LAK ΔSCF on r2SCAN geometries predicts that an O atom (of a hydroxyl; neighbours In at 2.12 Å (which has 6 O), In at 2.24 Å (4 O), In at 2.50 Å (6 O); H at 1.003 Å; 1.0 Å from the defect) at interstitial H (charge -1; as a hydroxyl; nearest metals Zn at 2.4 Å, In at 2.6 Å, In at 2.9 Å, In at 3.0 Å and In at 3.0 Å) in non-crystalline In-Zn oxide of metal composition In:Zn = 5:1 (remark: a learned potential made the glass; the structure isn't a minimum in HSE06; it may ionize in a larger cell; metals trap two of the electrons, and in HSE06 such forms are almost never as stable as charge +1; includes a lasting rearrangement of the glass; without the cell's charged background, about 0.2 eV higher per unit of positive charge) has a core-level O 1s binding-energy shift (relative to its element's mean in the defect-free film) of 1.02 eV.
r2SCAN ΔSCF on r2SCAN+rVV10 geometries predicts that a surface O atom (bonded to H and 2 La, and to Zr of the adsorbate; 0.2 Å above the adsorbate-free surface's top heavy atom) beside the adsorbed product of the step O-Zr(NEtMe)3* + H2O → O-Zr(NEtMe)2(OH)* + HNEtMe (earlier: Zr(NEtMe)4 binds at O-H and loses NEtMe as HNEtMe) on hydroxylated hexagonal La2O3(0001), with 10.0 OH per nm² (coverage 0.83 per nm²) (remark: its lab check passed, but had no case like this; one of several forms of this termination; the surface is metastable, as it has a lower form; the substrate's O line converged slowly; the product may have lower forms; a little less sure, as it converged slowly) has a core-level O 1s binding-energy shift (relative to the substrate's own line) of 2.85 eV and a final-state (screening) part of the O 1s shift (relative to the substrate's own line) of 1.23 eV.
r2SCAN ΔSCF on r2SCAN+rVV10 geometries predicts that an O atom (bonded to N, and to Al of the surface) of intact adsorbed N2O on bare AlN(10-10) (coverage 1.08 per nm²) (remark: not checked against measurements) has a core-level O 1s binding-energy shift (relative to O bonded to N in gaseous N2O) of -5.33 eV, an initial-state part of the O 1s shift (relative to O bonded to N in gaseous N2O) of -2.57 eV and a final-state (screening) part of the O 1s shift (relative to O bonded to N in gaseous N2O) of -2.76 eV.
LAK ΔSCF on r2SCAN geometries gives an O atom (neighbours Ga at 1.91 Å (which has 5 O), Ga at 2.02 Å (4 O), In at 2.12 Å (6 O), In at 2.43 Å (7 O); 2.51 Å from the defect) at an O vacancy with one H 2.1 Å away (charge -1; as H on metal; the missing O was bonded to 2 Ga and 1 Zn; the metals nearest to the vacant site are Ga at 1.6 Å, Zn at 1.9 Å, Ga at 1.9 Å, Ga at 2.7 Å and Zn at 3.4 Å) in amorphous InGaZnO_x (In/Ga/Zn molar ratio 2/1/1) (remark: not checked against measurements; a learned potential made the glass; it may ionize in a larger cell; metals trap two of the electrons, and in HSE06 such forms are almost never as stable as charge +1; without the cell's charged background, about 0.2 eV higher per unit of positive charge) a core-level O 1s binding-energy shift (relative to its element's mean in the defect-free film) of 0.06 eV.
r2SCAN ΔSCF predicts that an O atom (neighbours In at 2.08 Å (which has 6 O), In at 2.10 Å (5 O), In at 2.23 Å (3 O); 2.43 Å from the defect) at an O vacancy with one H 3.1 Å away (charge -1; as H on metal; the missing O was bonded to 3 In; the metals nearest to the vacant site are In at 1.5 Å, In at 2.1 Å, In at 2.4 Å, Zn at 2.4 Å and In at 3.6 Å) in non-crystalline In-Zn oxide of metal composition In:Zn = 2:1 (remark: not checked against measurements; a learned potential made the glass; it may ionize in a larger cell; metals trap two of the electrons, and in HSE06 such forms are almost never as stable as charge +1; includes a lasting rearrangement of the glass; without the cell's charged background, about 0.2 eV higher per unit of positive charge) has a core-level O 1s binding-energy shift (relative to its element's mean in the defect-free film) of -0.68 eV.
HSE06 ΔSCF gives an O atom (bonded to 1 Si at 1.56 Å and 1 Hf at 2.00 Å with an angle of 126°; 4.0 Å from the defect's centre; 0.1 Å into the amorphous HfO2 from the SiO2/HfO2 interface nearest the channel's upper face) at an O vacancy (charge 0; 3.5 Å into the amorphous HfO2 from the SiO2/HfO2 interface nearest the channel's upper face) in a stack of HfO2/SiO2 on Si(001) (remark: atoms' shifts narrowly missed their lab check; one small model of the interface; includes this model's interface dipole) a core-level O 1s binding-energy shift (relative to the mean line inside the amorphous SiO2 on the channel's upper face without the defect) of -1.62 eV.
HSE06 ΔSCF predicts that an O atom (bonded to 2 Si at 1.59 to 1.72 Å with an angle of 149°; 2.3 Å from the defect's centre; 1.4 Å into the amorphous SiO2 from the Si/SiO2 interface at the channel's lower face) at interstitial H (charge -1; 2.5 Å into the amorphous SiO2 from the SiO2/Hf0.5Zr0.5O2 interface nearest the channel's lower face) in a stack of Hf0.5Zr0.5O2-on-SiO2 dielectric stack on the (001) surface of silicon (remark: atoms' shifts narrowly missed their lab check; one small model of the interface; atoms move off their sites) has a core-level O 1s binding-energy shift (relative to the mean line inside the amorphous SiO2 on the channel's upper face without the defect) of -1.37 eV.
HSE06 ΔSCF gives an O atom (bonded to 2 Si at 1.61 to 1.65 Å with an angle of 148°; 1.9 Å from the defect's centre; 0.3 Å into the amorphous SiO2 from the interface) at a regular Si-Si bond with added H and OH (charge 0; 1.0 Å into the Si from the interface) in a stack of nitrided Si(001)/SiO2 stack (remark: atoms' shifts narrowly missed their lab check; one small model of the interface) a core-level O 1s binding-energy shift (relative to the same atom without the defect) of 0.14 eV.
r2SCAN ΔSCF on r2SCAN+rVV10 geometries gives an O atom (in a molecule with no bond to the surface; bonded to H and C; donating an H bond to O) of intact adsorbed CF3COOH on trimethylsilylated α-cristobalite SiO2(101) (2.4 OSiMe3/nm², 2.4 OH/nm²) (coverage 0.61 per nm²) (remark: not checked against measurements; one of several forms of this termination; at best metastable, as a reacted form is lower) a core-level O 1s binding-energy shift (relative to O bonded to H and C in gaseous CF3COOH) of -2.09 eV, an initial-state part of the O 1s shift (relative to O bonded to H and C in gaseous CF3COOH) of -0.78 eV and a final-state (screening) part of the O 1s shift (relative to O bonded to H and C in gaseous CF3COOH) of -1.31 eV.
HSE06 ΔSCF gives an O atom (bonded to 1 Ga at 1.89 Å, 2 Zn at 2.05 to 2.06 Å and 1 In at 2.29 Å; 2.5 Å from the defect's centre; 5.7 Å into the amorphous InGaZnO4 from the other interface) at an O vacancy (charge 0; 6.4 Å into the amorphous InGaZnO4 from the interface) in a stack of a-Al2O3 on a-InGaZnO4 (remark: atoms' shifts narrowly missed their lab check; one small model of the interface) a core-level O 1s binding-energy shift (relative to the same atom without the defect) of 0.22 eV.
r2SCAN ΔSCF on HSE06 geometries gives an O atom (bonded to 2 Si at 1.60 to 1.61 Å with an angle of 153°; 3.2 Å from the defect's centre; 2.8 Å into the amorphous Si4O5N2 from the interface) at a Si dangling bond (backed by three Si, a model of the Pb1 centre) with added F (charge 0; 0.4 Å into the Si from the interface) in a stack of Si4O5N2 layer on the (001) surface of silicon (remark: atoms' shifts narrowly missed their lab check; one small model of the interface) a core-level O 1s binding-energy shift (relative to the mean line inside the amorphous Si4O5N2 without the defect) of -0.40 eV.
PBEsol ΔSCF on HSE06 geometries predicts that an O atom (bonded to 1 H at 1.00 Å, 1 Al at 1.91 Å and 2 Zn at 2.02 Å; bonded to the added H; 0.5 Å into the amorphous InGaZn4O7 from the interface) at W on Zn's site with added H (charge +5; 1.9 Å into the amorphous InGaZn4O7 from the interface) in a stack of a-Al2O3 on a-InGaZn4O7 (remark: atoms' shifts narrowly missed their lab check; one small model of the interface; includes a wider rearrangement of the stack; an unsure alignment) has a core-level O 1s binding-energy shift (relative to the same atom without the defect) of 1.65 eV, an initial-state part of the O 1s shift (relative to the same atom without the defect) of 1.41 eV and a final-state (screening) part of the O 1s shift (relative to the same atom without the defect) of 0.24 eV.
RPBE ΔSCF on r2SCAN+rVV10 geometries predicts that an O atom (bonded to 2 Si and Co of the surface) of reacted RuO4 (split into O3Ru (on Co and Si) and O (on Co and Si)) on adsorbate-free (111) surface of CoSi2 with Si/Co/Si as its top three atomic layers (coverage 0.91 per nm²) (remark: not checked against measurements; other products may be lower) has a core-level O 1s binding-energy shift (relative to O bonded to Ru in gaseous RuO4, after adding the adsorbate-free surface's work function) of -3.47 eV.
LAK ΔSCF on r2SCAN geometries gives an O atom (neighbours Zn at 2.06 Å (which has 4 O), Zn at 2.17 Å (5 O), In at 2.22 Å (6 O), In at 2.29 Å (6 O), In at 2.29 Å (6 O)) in non-crystalline In-Zn oxide of metal composition In:Zn = 1:1 (defect-free, quenched sample 6) (remark: not checked against measurements; a learned potential made the glass) a core-level O 1s binding-energy shift (relative to its element's mean in the defect-free film) of -0.18 eV.
r2SCAN ΔSCF predicts that an O atom (of a hydroxyl; neighbours Zn at 2.03 Å (which has 5 O), In at 2.23 Å (5 O); H at 0.977 Å; 0.98 Å from the defect) at two interstitial H from a split H2 (charge 0; as one H on metal and a hydroxyl; the metals nearest to either H are Zn at 1.6 Å, Zn at 1.7 Å, Zn at 2.5 Å, Zn at 2.5 Å and In at 2.7 Å) in non-crystalline In-Zn oxide of metal composition In:Zn = 1:3 (remark: a learned potential made the glass; includes a lasting rearrangement of the glass) has a core-level O 1s binding-energy shift (relative to its element's mean in the defect-free film) of 1.03 eV.
r2SCAN ΔSCF gives an O atom (neighbours Zn at 1.98 Å (which has 4 O), In at 2.03 Å (6 O), In at 2.06 Å (5 O)) in amorphous In-Ga-Zn oxide (In:Ga:Zn = 5:1:6) (defect-free, quenched sample 5) (remark: not checked against measurements; a learned potential made the glass) a core-level O 1s binding-energy shift (relative to its element's mean in the defect-free film) of -0.53 eV.